First-principles data

monoclinic CuGeSbO₅ [C2/c, No. 15]
functional: r2SCAN
mean Bader basin volume (Cu): 13.4 Å³
mean Bader basin volume (Ge): 7.6 Å³
mean Bader basin volume (Sb): 9.0 Å³
mean Bader basin volume (O): 13.0 Å³

cubic Cs₂RbMoBr₆ [Fm3̄m, No. 225]
functional: r2SCAN+U+rVV10 shifted to the HSE06 gap
onset of direct absorption at 10 per μm: 4.50 eV
direct absorption at 589 nm: 0.00 per μm
efficiency of an ideal solar cell 0.5 μm thick by direct absorption: 0.1 %

tetragonal Ni₁₄GeSi [P4/mmm, No. 123]
functional: HSE06
theoretical band gap: 0.0 eV

rhombohedral CsCeZn₂Br₈ [R3̄, No. 148]
functional: r2SCAN+U
field gradient Vzz (Cs): 3.36 ×10²¹ V/m²
field gradient's asymmetry (Cs): 0.00
quadrupole coupling size (Cs): 0.278 MHz
highest NQR line (Cs): 0.060 MHz
field gradient Vzz (Zn): -4.28 ×10²¹ V/m²
field gradient's asymmetry (Zn): 0.00